{"formula": "rhombohedral double perovskite BiBa₂SbO₆", "case": "in the Sr₂BiSbO₆ lattice", "xc": "HISS", "remark": "without LO-TO splitting", "top zone-centre optical mode [cm-1]": 799}
{"formula": "Pb₂AcLiSe₄", "sg": "I4/mmm, tetragonal", "xc": "DFT-r2SCAN", "remark": "without LO-TO splitting", "top zone-centre optical mode [cm-1]": 157}